Calculated properties

Calculations on ZrNb2B6 [P6/mmm] with PBE yield a shear modulus G of 213 GPa and an elastic modulus (E) of 507 GPa.

Calculations on TiP2 [Pnma, orthorhombic] (without spin polarization) with r2SCAN yield a shear modulus G of 96 GPa and an elastic modulus (E) of 233 GPa.